Computed values

- H2InAsO5 (P-1), Pb substituting for In, 1 in 4: LDA (remark: doubtful: it includes the strain energy of another functional's geometry) substitution energy 2.52 eV
- molybdenum ruthenium cobalt silicide Mo3RuCo2Si3 (P3m1), substitutional gallium impurity at the silicon site (Ga_Si) (next to 3 Co, 3 Mo, 1 Ru and 3 Si), 1 in 12: r2SCAN+rVV10 density of states within about 0.4 eV of the Fermi level 0.537 states/eV per atom
- B19 MoRh (Pmma), (001) surface, 19.1 Å film: r²SCAN calculated band gap 0.00 eV [lab value: bulk MoRh (phase not stated): band gap 0 eV (a metal, no gap)]
- Mg-Hf-Ni-Al compound MgHf2Ni4Al (P-3m1), (10-10) surface, 10.7 Å film: HSEsol calculated band gap 0.00 eV
- Ga2TeS (C2/m): HSE06+D3 mean spacing of the layers 8.489 Å
- calcium magnesium sulfide Ca2MgS3 (Immm), (010) surface, 13.8 Å film: r2SCAN+D3(BJ) ionization potential 5.18 eV
- scandium indium chromium fluoride ScInCrF6 (C2), (100) surface, 8.7 Å film: r2SCAN+rVV10 (remark: doubtful: it includes the strain energy of another functional's geometry) surface energy 0.45 J/m2
- Pt3S5Te (Cm), nanosheet, 2 layers: rVV10 (remark: doubtful) ionization potential 4.94 eV
- Ti3MoN2 (C2/m), (100) surface, 8.5 Å film: GGA-PBEsol density of states within about 0.2 eV of the Fermi level 0.732 states/eV per atom
- MoSi2-type AlCr2, substitutional rhodium impurity at the chromium site (Rh_Cr), 1 in 18: r²SCAN substitution energy -1.26 eV
- ordered MgGe0.5Si0.5O3 (P21/c), (010) surface, 7.6 Å film: HISS ionization potential 8.12 eV
- L12 Rh3Ti, substitutional manganese impurity at the titanium site (Mn_Ti), 1 in 8: r²SCAN substitution energy 1.93 eV